MgHfPtZn (P-42m) by PBEsol (remark: doubtful) => energy relative to the ordered F4̄3m structure 23.63 meV atom⁻¹
TiCoNiAl (P4₂/mmc) by EAM (force field) => energy relative to the ordered F4̄3m structure -14.06 meV atom⁻¹
RuFeCoGa (P-42m) by LDA (remark: doubtful: it includes the strain energy of another functional's geometry) => energy relative to the ordered F4̄3m structure -7.731 meV atom⁻¹
Fe₇InCN (P4/nmm) by r2SCAN (remark: doubtful: it includes the strain energy of another functional's geometry) => energy relative to the ordered F4̄3m structure -4.040 meV atom⁻¹
VMnFeMg (P-43m) by LDA (remark: doubtful: it includes the strain energy of another functional's geometry) => energy relative to the ordered F4̄3m structure -111.8 meV atom⁻¹
MgZrRuRh (P4̄3m) by PBEsol (remark: doubtful) => energy relative to the ordered F4̄3m structure 5.666 meV atom⁻¹
Sc₆AlGaO (P4₂/mmc) by HSE03+SOC (remark: doubtful: it includes the strain energy of another functional's geometry) => energy relative to the ordered F4̄3m structure 0.181 meV atom⁻¹
ZrRuCoGa (P4/nmm) by OFR2 (remark: doubtful: it includes the strain energy of another functional's geometry) => energy relative to the ordered F4̄3m structure -15.54 meV atom⁻¹
DyNiSb (P4₂/mmc) by PET-OMat-S (machine-learned potential) => energy relative to the ordered F4̄3m structure 419.7 meV atom⁻¹
AgSnBi (P-43m) by HSE06 (remark: doubtful: it includes the strain energy of another functional's geometry) => energy relative to the ordered F4̄3m structure 0.836 meV atom⁻¹
NaLuRhSb (P4̄2m) by mBEEF (remark: doubtful: it includes the strain energy of another functional's geometry) => energy relative to the ordered F4̄3m structure 183.3 meV atom⁻¹
MnRhCoAl (P4̄2m) by r2SCAN => energy relative to the ordered F4̄3m structure 21.12 meV atom⁻¹, Poisson's ratio (Voigt–Reuss–Hill average) 0.257, longitudinal acoustic velocity (polycrystalline average) 6.121 km/s, isotropic aggregate VS 3.503 km/s, elastic-constant Debye temperature TD 496.8 K
TaCoNiGa (P4̄2m) by HSE12s (remark: doubtful: it includes the strain energy of another functional's geometry) => energy relative to the ordered F4̄3m structure -443.2 meV atom⁻¹
MgLaYAl (P4₂/mmc) by MACE-MPA-0 (machine-learned potential) => energy relative to the ordered F4̄3m structure 15.74 meV atom⁻¹
NaCaIrH6 (P4/nmm) by HSE06 => energy relative to the ordered F4̄3m structure 6.736 meV atom⁻¹
LiZrCoSi (P4/nmm) by MACE-MPA-0 (machine-learned potential) => energy relative to the ordered F4̄3m structure 200.4 meV atom⁻¹
HfIrSb (P4/nmm) by PBEsol => energy relative to the ordered F4̄3m structure 322.8 meV atom⁻¹
CdScPdNi (P4/nmm) by AM05 (remark: doubtful: it includes the strain energy of another functional's geometry) => energy relative to the ordered F4̄3m structure 25.23 meV atom⁻¹
LiZrIrSn (P4₂/mmc) by PET-OMAD-S (machine-learned potential) => energy relative to the ordered F4̄3m structure 242.4 meV atom⁻¹
LiMgPdSn (P4/nmm) by rev-vdW-DF2 (remark: doubtful: it includes the strain energy of another functional's geometry) => energy relative to the ordered F4̄3m structure 34.33 meV atom⁻¹
IrRhZnAl (P4₂22) by r2SCAN => energy relative to the ordered F4̄3m structure 2.713 meV atom⁻¹
TaRuCoGa (P4/nmm) by r2SCAN (remark: doubtful: it includes the strain energy of another functional's geometry) => energy relative to the ordered F4̄3m structure -1.858 meV atom⁻¹
MgIrAgIn (P42/mmc) by LDA (remark: doubtful: it includes the strain energy of another functional's geometry) => energy relative to the ordered F4̄3m structure 5.638 meV atom⁻¹
NaBaCdSb (P4₂/mmc) by WC (remark: doubtful: it includes the strain energy of another functional's geometry) => energy relative to the ordered F4̄3m structure 99.89 meV atom⁻¹
ZrRuFeSn (P4̄3m) by BLYP (remark: doubtful: it includes the strain energy of another functional's geometry) => energy relative to the ordered F4̄3m structure -4.142 meV atom⁻¹
CaLaAuGa (P42/mmc) by PET-OMat-S (machine-learned potential) => energy relative to the ordered F4̄3m structure 34.91 meV atom⁻¹
MgMnCoPt (P42/mmc) by HSE12 (remark: doubtful: it includes the strain energy of another functional's geometry) => energy relative to the ordered F4̄3m structure 34.62 meV atom⁻¹
MgZnC (P4₂/mmc) by r2SCAN0 (remark: doubtful: it includes the strain energy of another functional's geometry) => energy relative to the ordered F4̄3m structure 74.21 meV atom⁻¹
AuSnSb (P4/nmm) by PET-MAD-S 1.6 (machine-learned potential) => energy relative to the ordered F4̄3m structure 11.55 meV atom⁻¹
HfFeRhIn (P4̄2m) by LDA (remark: doubtful: it includes the strain energy of another functional's geometry) => energy relative to the ordered F4̄3m structure -8.663 meV atom⁻¹
PdAgZnAl (P-43m) by HSE06 (remark: doubtful: it includes the strain energy of another functional's geometry) => energy relative to the ordered F4̄3m structure -11.78 meV atom⁻¹
ZrAuIn (P42/mmc) by optB86b-vdW (remark: doubtful: it includes the strain energy of another functional's geometry) => energy relative to the ordered F4̄3m structure 307.1 meV atom⁻¹